Calculated properties

formula, case, functional, remark, result
gaseous ZnMe(OEt), name: ethoxo(methyl)zinc, binary-encounter-Bethe (BEB) theory on Hartree-Fock orbitals with an ωB97M-V threshold, not checked against measurements, Maxwellian electron-impact ionization rate coefficient at Te = 2 eV 2.6e-16 m³/s; Maxwellian electron-impact ionization rate coefficient at Te = 3 eV 2.1e-15 m³/s; Maxwellian electron-impact ionization rate coefficient at Te = 5 eV 1.5e-14 m³/s
fluorinated wurtzite-phase ZnO(10-10) carrying 11.9 F/nm², "surface Zn atom (bonded to O and 2 F, and to N of the adsorbate; 0.1 Å below the adsorbate-free surface's top heavy atom) beside intact adsorbed SiMe3(NMe2), coverage 0.75 per nm²", PBEsol ΔSCF on r²SCAN+rVV10 geometries, "its lab check passed, but had no case like this; the surface is metastable, as it has a lower form; its calibration, in a metal, may not carry over; a bond of the surface opens", "Zn 2p3/2 core-level binding energy (CLBE, from the surface's pre-adsorption vacuum level, aligned to one measured peak) 1028.28 eV"
wurtzite-structure Zn₀.₆₇Mg₀.₃₃O with 12.5% cation-site occupancy by scandium and 6.25% charge-compensating metal-site vacancies, "stress-free, one quasi-random Zn23Mg16Sc6O48 cell", r²SCAN+rVV10, not checked against measurements, unit-cell dimension a 3.341 Å; lattice parameter c 4.899 Å
diamond cubic Si, "vanadium interstitial defect complexed with Au at a substitutional site, net spin 1 μB at charge +1 and 2 μB at charge 0", DFT (r2SCAN), "may be a broken-symmetry spin state; such barriers missed their lab check, and real ones can be far lower", "activation barrier for capture of a hole at charge 0, Marcus model 0.08 eV"